Computed values

germanium selenide, two-dimensional (2D) nanosheet, +2% equibiaxial in-plane strain by DFT-PBE => VBM depth below vacuum 4.8 eV
GeVCSn (P3m1) by DFT-PBE => magnetization M 0.4 Bohr magnetons per atom
La2ScAlO6 (I4/m), +3% equibiaxial strain in (001) by DFT-r2SCAN => average volume per atom 13 Å³/atom
Cd4S2TeSe (P4mm) by optB88-vdW (remark: doubtful: it includes the strain energy of another functional's geometry) => formation energy per atom -0.5 eV per atom